silicon vacancy on the (110)-oriented surface of C11b-structured MoSi$_{2}$ with both Mo and Si in the terminating layer, bulk-truncated surface by r2SCAN + transition-state theory with r2SCAN vibrations (remark: this method missed its lab check on pure metals' adatoms; this ideal face wouldn't be stable in equilibrium; may not be converged with the cell's size) -> log₁₀ δD (surface mass transport, cm³/s, 100 °C, along [$\bar{1}$10], stoichiometric) -34.4, log₁₀ δD (surface mass transport, cm³/s, 300 °C, along [$\bar{1}$10], stoichiometric) -26.1, log₁₀ δD (surface mass transport, cm³/s, 400 °C, along [$\bar{1}$10], stoichiometric) -23.8